Computed values

* Si(100)-(2×1) surface with every surface dimer terminated by one H per atom, etch step (*Si)2(*SiH)SiH + HF(g) → (*Si)(*SiH)SiHF + *SiH (HF breaking the Si-Si back bond), 1.18 nm² cell: ωB97M-V//r2SCAN+rVV10 with a CCSD(T) cluster correction (remark: r2SCAN+rVV10 missed its lab check on barriers) intrinsic barrier from the adsorbed state 1.98 eV, ETS relative to the separated reactants 1.81 eV, Ea,rev 2.23 eV, overall energy barrier (largest energy rise from any state to any later state) 1.98 eV
* α-cristobalite SiO2(101) with 4.9 single silanols per nm², etch step (*NH)SiF3 + H2O(g) → *NH2 + SiF3(OH)(g) (H2O breaking the last Si-N back bond), 1.63 nm² cell: HSE06-D3(BJ)//r2SCAN+rVV10 (remark: r2SCAN+rVV10 missed its lab check on barriers) ΔE‡ relative to the adsorbed reactants 1.41 eV, ETS (relative to separated reactants) 0.63 eV, backward barrier from the surface-bound products 1.71 eV